Computed values

With optB88-vdW, we obtain for face-centered cubic Pd (+1.6% uniaxial strain parallel to [111]) a product of resistivity and electron mean free path in the ab plane of 4.155 10⁻¹⁶ Ω m², an out-of-plane (c-axis) ρλ product of 4.972 10⁻¹⁶ Ω m², a strain energy of 1.902 meV atom⁻¹ and a uniaxial stress σ (positive in tension) of 2.580 GPa.

Calculations on CaLuZn [I4mm] with WC yield a product of resistivity and electron mean free path in the ab plane of 17.87 10⁻¹⁶ Ω m² and an out-of-plane (c-axis) ρλ product of 17.43 10⁻¹⁶ Ω m².